Calculated properties

According to r2SCAN meta-GGA, VMnNiIr in Pmmm has a shortest Mn–Ni bond length of 2.59 Å and a shortest V–Ir bond length of 2.59 Å.
At the r2SCAN meta-GGA level, Hf4V2Al3C3 in C2/c, #15 shows a shortest V–C bond length of 2.06 Å, a shortest Hf–C bond length of 2.23 Å and a NN Al–Al separation of 2.73 Å.
At the r2SCAN meta-GGA level, Pd4CuZn5 in P4/mmm shows a shortest Cu–Zn bond length of 2.53 Å and a shortest Pd–Zn bond length of 2.63 Å.
At the r2SCAN meta-GGA level, Ni5Pd12Pt in C2/m, #12 shows a NN Pd–Pd separation of 2.64 Å, a shortest Ni–Pd bond length of 2.65 Å and a shortest Pd–Pt bond length of 2.69 Å.
At the r2SCAN meta-GGA level, Ti2TaP in Cmcm, #63 shows a shortest Ti–P bond length of 2.48 Å and a shortest Ta–P bond length of 2.62 Å.
At the r2SCAN meta-GGA level, LaMgCuSn2 in I-4m2, #119 shows a shortest Cu–Sn bond length of 2.74 Å, a shortest Mg–Sn bond length of 2.74 Å and a shortest La–Sn bond length of 3.48 Å.
At the r2SCAN+rVV10 level, Rb2Er2PaTe6 in C2/m shows a shortest Er–Te bond length of 3.05 Å, a shortest Pa–Te bond length of 3.09 Å and a shortest Rb–Te bond length of 3.62 Å.
According to r2SCAN+rVV10, Ca8Sb5Br in I-4, #82 has a shortest Ca–Sb bond length of 3.10 Å and a shortest Ca–Br bond length of 3.19 Å.